DFT results

| compound | space group | system | method | remark | calculated band gap [eV] | experiment |
|---|---|---|---|---|---|---|
| Cd₄RbP₂Sb | R-3m, No. 166 | keeping the RbCd₄P₂As lattice | HSE06 | - | 0.5 | - |
| Au₂ScYGe₂ | P3m1, No. 156 | - | WC | - | 0.0 | - |
| Ga₆NP₂As₃ | P3m1, No. 156 | - | r2SCAN | - | 0.0 | - |
| In3Ga2Al2Sb7 | I-4m2 | - | r2SCAN | - | 0.5 | - |
| AlMoTaTi | F-43m, No. 216 | - | SOGGA | - | 0.0 | - |
| BeZnGe2P2As2 | P1 | - | DD-r²SCANH | - | 1.6 | - |
| Al₂Ga₂InN₅ | Cm, No. 8 | - | HSE06 | - | 2.8 | - |
| FeTiNb | Imma, No. 74 | - | r2SCAN | doubtful | 0.0 | - |
| SnS | Fm-3m, No. 225 | keeping the ZnS lattice | HSE06 | - | 0.0 | unstrained SnS (Pnma): band gap 1.09 eV (300 K, indirect) |
| InTlSeCl₆ | I-4, No. 82 | - | evGW0@PBEsol | - | 3.8 | - |
| ScKS₂ | P-3m1, No. 164 | - | HISS | - | 3.4 | - |
| ZrAg₃NaSe₄ | P-43m, No. 215 | biaxial ε∥ = -1%, (111) plane | HSE06 | - | 2.2 | - |
| Ni2Al | Cmc21 | at 10 GPa | HSE06 | - | 0.0 | - |
| Sc2Te2Se | Cc | - | GW (G0W0 from HSE06) | - | 1.6 | - |
| Ca₄RbKCs₂Sb₄ | I4mm, No. 107 | - | HSE06 | - | 2.1 | - |
| Au₂RbCs₅Br₄ | C2, No. 5 | - | WC | - | 3.3 | - |